YPO4 (P-62m) by r2SCAN meta-GGA -> theoretical density 4.04 g cm⁻³, formation energy with respect to competing phases 410 meV per atom, E_coh per atom 6.04 eV/atom; vs lab value: YPO4 (xenotime, I41/amd): density = 4.277 g/cm³ (X-ray cell)
CoCuMgO3 (P3m1) by r2SCAN+U -> theoretical density 5.09 g cm⁻³, formation energy with respect to competing phases 139 meV per atom
C2N7NbTa2Zr6 (R3m) by r2SCAN meta-GGA -> theoretical density 8.88 g cm⁻³, formation energy with respect to competing phases 32 meV per atom, E_coh per atom 7.42 eV/atom, electronic density of states at the Fermi level N(EF) 0.20 per eV per atom
BSc2 (P-3m1) by r2SCAN meta-GGA -> theoretical density 3.22 g cm⁻³, formation energy with respect to competing phases 23 meV per atom, E_coh per atom 5.18 eV/atom, electronic density of states at the Fermi level N(EF) 0.57 per eV per atom
Mg2N4SiSr2 (P-1) by r2SCAN meta-GGA -> theoretical density 3.89 g cm⁻³, E_coh per atom 4.42 eV/atom
AuSe3W (P-1), spin polarisation off by r2SCAN+rVV10 -> theoretical density 9.03 g cm⁻³, E_coh per atom 4.43 eV/atom, electronic density of states at the Fermi level N(EF) 0.036 per eV per atom
Ge3Nb4 (Pbam) by r2SCAN meta-GGA -> theoretical density 8.41 g cm⁻³, formation energy with respect to competing phases 21 meV per atom, E_coh per atom 5.83 eV/atom, electronic density of states at the Fermi level N(EF) 0.38 per eV per atom
LaO6Sc3 (P21/c), spin polarisation off by r2SCAN+rVV10 -> theoretical density 4.81 g cm⁻³, E_coh per atom 7.26 eV/atom
LaSc2Ge3 (Cmcm) by r2SCAN meta-GGA -> theoretical density 5.70 g cm⁻³, formation energy with respect to competing phases 90 meV per atom, E_coh per atom 4.77 eV/atom, electronic density of states at the Fermi level N(EF) 0.51 per eV per atom
iron(III) oxide (P4122) by r2SCAN+U -> theoretical density 4.85 g cm⁻³, formation energy with respect to competing phases 39 meV per atom; vs lab value: Fe2O3 (haematite, R-3c): density = 5.3 g/cm³ (specific gravity)
Ag3Sb3Y2 (R3c) by r2SCAN+rVV10 -> theoretical density 7.10 g cm⁻³, E_coh per atom 3.95 eV/atom, electronic density of states at the Fermi level N(EF) 0.037 per eV per atom
LuSc3O6 (Ibca) by r2SCAN meta-GGA -> theoretical density 5.44 g cm⁻³, formation energy with respect to competing phases 12 meV per atom, E_coh per atom 7.19 eV/atom
LaHfSbO6 (P21/m) by r2SCAN+rVV10 -> theoretical density 7.02 g cm⁻³, formation energy with respect to competing phases 25 meV per atom, E_coh per atom 6.44 eV/atom
NaO3Os (Pnma) by r2SCAN meta-GGA -> theoretical density 8.03 g cm⁻³, formation energy with respect to competing phases 7 meV per atom, E_coh per atom 4.98 eV/atom
Ga8C (P63/mmc) by r2SCAN meta-GGA -> theoretical density 6.04 g cm⁻³, formation energy with respect to competing phases 241 meV per atom, E_coh per atom 3.13 eV/atom, electronic density of states at the Fermi level N(EF) 0.26 per eV per atom
FeHfS5Zr (P4/nmm) by r2SCAN+rVV10 -> theoretical density 5.21 g cm⁻³, formation energy with respect to competing phases 300 meV per atom, E_coh per atom 5.31 eV/atom, electronic density of states at the Fermi level N(EF) 0.33 per eV per atom